{"formula": "Sr2Pt2Pd2P3", "sg": "I-4m2", "case": "(100) surface, 4.2 Å film", "xc": "DFT-r2SCAN", "density of states within about 0.2 eV of the Fermi level [states/eV per atom]": 0.548}
{"formula": "Au3Ag5", "sg": "I-4m2", "case": "(100) slab, 10.2 Å film", "xc": "HISS", "density of states within about 0.2 eV of the Fermi level [states/eV per atom]": 0.217}
{"formula": "Sc3IrRh2Sn3", "sg": "P-62m", "xc": "DFT-HSE06", "density of states within about 0.2 eV of the Fermi level [states/eV per atom]": 0.514}
{"formula": "Au2Cu", "sg": "I4/mmm", "case": "(001) surface, 17.2 Å film", "xc": "DFT-PBEsol", "remark": "doubtful", "density of states within about 0.2 eV of the Fermi level [states/eV per atom]": 0.274}
{"formula": "TiPt5", "sg": "Cmmm", "case": "(100) surface, 9.7 Å film", "xc": "TM", "density of states within about 0.2 eV of the Fermi level [states/eV per atom]": 0.791}
{"formula": "Ni7GaAs2", "sg": "I4/mmm", "case": "(100) surface, 7.2 Å film", "xc": "BEEF-vdW", "remark": "doubtful: the cells may differ in a second way, such as a distortion that only some of them made, so their differences needn't come from the stated change", "density of states within about 0.2 eV of the Fermi level [states/eV per atom]": 0.885}
{"formula": "Nb4Sn3", "sg": "I4/mmm", "case": "(101) slab, 10.6 Å film", "xc": "HISS", "density of states within about 0.2 eV of the Fermi level [states/eV per atom]": 0.491}
{"formula": "Sc3Pd7", "sg": "C2/m", "case": "(100) slab, 7.0 Å film", "xc": "DFT-HSE06", "remark": "doubtful", "density of states within about 0.2 eV of the Fermi level [states/eV per atom]": 0.411}
{"formula": "RuSn4", "sg": "Ccce", "case": "(110) surface, 11.0 Å film", "xc": "DFT-HSE06", "density of states within about 0.2 eV of the Fermi level [states/eV per atom]": 0.381}
{"formula": "SrNiO3", "sg": "Pnma", "case": "(001) slab, 10.7 Å film", "xc": "DFT-r2SCAN", "density of states within about 0.2 eV of the Fermi level [states/eV per atom]": 0.347}
{"formula": "Rh3Pd", "sg": "I4/mmm", "case": "(100) slab, 7.6 Å film", "xc": "r²SCAN+rVV10", "density of states within about 0.2 eV of the Fermi level [states/eV per atom]": 1.801}
{"formula": "Nb3W2Mo4", "sg": "P-3m1", "case": "(10-10) slab, 11.7 Å film", "xc": "DFT-HSE06", "remark": "doubtful", "density of states within about 0.2 eV of the Fermi level [states/eV per atom]": 0.518}
{"formula": "MoRh2Zn", "sg": "P4/mmm", "case": "(110) slab, 3.9 Å film", "xc": "r²SCAN+rVV10", "density of states within about 0.2 eV of the Fermi level [states/eV per atom]": 1.151}
{"formula": "BaRhTeO6", "sg": "P312", "case": "(11-20) slab, 7.8 Å film", "xc": "DFT-r2SCAN", "density of states within about 0.2 eV of the Fermi level [states/eV per atom]": 0.205, "spin polarisation near the Fermi level [%]": -99.91, "largest spin moment on one atom [μB]": 0.608}
{"formula": "La3GeN", "sg": "P4/mbm", "xc": "r²SCAN-L", "density of states within about 0.2 eV of the Fermi level [states/eV per atom]": 0.851}
{"formula": "WMnNi2", "sg": "I4/mmm", "xc": "DFT-HSE06", "density of states within about 0.2 eV of the Fermi level [states/eV per atom]": 0.283, "spin polarisation near the Fermi level [%]": -22.30, "largest spin moment on one atom [μB]": 3.271}
{"formula": "Sr2NiCu3Si2", "sg": "P3m1", "case": "(11-20) slab, 6.1 Å film", "xc": "DFT-r2SCAN", "density of states within about 0.2 eV of the Fermi level [states/eV per atom]": 0.636}
{"formula": "HfZr5Ru4", "sg": "P4/mmm", "case": "(110) slab, 4.6 Å film", "xc": "DFT-HSE06", "remark": "doubtful", "density of states within about 0.2 eV of the Fermi level [states/eV per atom]": 0.669}
{"formula": "Y2IrNi", "sg": "Amm2", "case": "(010) surface, 7.7 Å film", "xc": "DFT-r2SCAN", "density of states within about 0.2 eV of the Fermi level [states/eV per atom]": 0.641}
{"formula": "DyAl", "case": "(110)-oriented film, about 10 Å thick", "xc": "DFT-PBEsol", "density of states within about 0.2 eV of the Fermi level [states/eV per atom]": 3.755, "spin polarisation near the Fermi level [%]": -87.69, "largest spin moment on one atom [μB]": 4.688}
{"formula": "Pd4AuCu", "case": "(110)-oriented film, about 12 Å thick, with Cd for the outermost Au", "xc": "DFT-HSE06", "density of states within about 0.2 eV of the Fermi level [states/eV per atom]": 0.523}
{"formula": "ScNiSn", "sg": "P-62m", "case": "(10-10) surface, 6.2 Å film", "xc": "DFT-HSE06", "density of states within about 0.2 eV of the Fermi level [states/eV per atom]": 0.536}
{"formula": "IrPdGe2", "sg": "Pmn2_1", "xc": "optB88-vdW", "density of states within about 0.2 eV of the Fermi level [states/eV per atom]": 0.187}
{"formula": "MgPtIn", "sg": "I4mm", "case": "(100) slab, 8.7 Å film", "xc": "DFT-HSE06", "density of states within about 0.2 eV of the Fermi level [states/eV per atom]": 0.278}